DFT results

Within DFT-r2SCAN, Al2O7Ti2 [#12] is found to have an average of the 7 shortest interatomic distances from the Ti site of 2.246 Å.